{"compound": "orthorhombic ordered Sn₀.₁₂₅Si₀.₈₇₅", "space_group": "Amm2, #38", "method": "HSE06", "calculated smallest direct gap [eV]": 0.899}